| formula | symmetry | system | functional | remark | result |
|---|---|---|---|---|---|
| bare Mo(110) surface | - | reaction SiH2(NEt2)2 → SiH(NEt2)2* + H* (SiH2(NEt2)2 = bis(diethylamino)silane) at a full inhibitor layer of (dimethylamino)trimethylsilane (bound by SiMe3(NMe2) → SiC5H14N* + ½ H2; 2.0 per nm²), 1.54 nm² cell, gas at 10 Pa | transition-state theory on optB88-vdW//r²SCAN+rVV10 | not checked against measurements; from a constrained structure, not a true saddle; the inhibitors move aside, over an unknown barrier; the top may be a constrained point on the way into the layer; with estimated vibrations | activation energy for reaction out of the adsorbed state from the Arrhenius equation at 250 °C 0.72 eV; decadic logarithm of the rate coefficient in s⁻¹ for reaction out of the adsorbed state at 250 °C 5.1; log10 of the rate constant of the reverse reaction in s⁻¹ at 250 °C -0.6; log10 of the reactive uptake coefficient at 250 °C -7.3 |
| Cu (copper) | No. 225 | Co_Cu defect | r²SCAN | - | Ω_rel (supercell size: 216 sites) 0.5 Å³; separation between the defect atom and its nearest Cu neighbour 2.53 Å; Bader net charge of the cobalt atom forming the defect 0.19 e; on-site magnetic moment of the Co point defect, component along the net moment of the supercell 1.84 Bohr magnetons |